[DFT-PBEsol] InSn in C2/m, (100) surface, 10.8 Å film: surface energy = 0.42 J/m2
[DFT (LDA)] ordered Ta₀.₅Nb₀.₅N in No. 187, (112̄0) surface plane, film thickness 8.8 Å (remark: doubtful: it includes the strain energy of another functional's geometry): surface energy = 3.76 J/m2
[MACE-MPA-0 (machine-learned potential)] rocksalt MnO, (001) surface plane, film thickness 6.7 Å (remark: not the ground state): surface energy = 0.65 J/m2
[PET-OMat-S (machine-learned potential)] KNdTe₂ in No. 166, (112̄0) surface plane, film thickness 4.6 Å: surface energy = 0.32 J/m2
[DFT-PBEsol] ordered In₀.₅Al₀.₅P₀.₅Sb₀.₅ in No. 156, (112̄0) surface plane, film thickness 4.2 Å: surface energy = 0.50 J/m2
[SevenNet-0 (machine-learned potential)] monoclinic LiYO₂, (010) surface plane, film thickness 6.1 Å: surface energy = 1.21 J/m2
[DFT (r2SCAN)] ordered Hf₀.₅Ti₀.₅Si in No. 31, (100) surface plane, film thickness 9.2 Å (remark: doubtful: it includes the strain energy of another functional's geometry): surface energy = 1.98 J/m2
[DFT-PBEsol] Ni₂InSb in No. 31, (100) surface plane, film thickness 7.7 Å: surface energy = 1.25 J/m2
[DFT-PBE] rutile VO2 in P42/mnm, (001) surface, 4.3 Å film: surface energy = 1.41 J/m2
[DFT-PBEsol] RuRh in No. 166, (112̄0) surface plane, film thickness 8.0 Å: surface energy = 3.11 J/m2
[PET-OMAD-S (machine-learned potential)] WAl12 in Im-3, (001) surface, 3.8 Å film: surface energy = 1.37 J/m2
[DFT-PBEsol] W2Mo in P-3m1, (10-10) surface, 15.4 Å film: surface energy = 3.68 J/m2